Formula, Symmetry, System, Method, Remark, (1+/1−) level relative to the valence band maximum [eV], (1+/1−) level's depth below the conduction band minimum [eV]
zinc-blende GaP, F-43m, interstitial Ag, r2SCAN with HSE06 band edges, a lower state may be missing; less sure for a partly filled d or f shell, 1.82, 0.44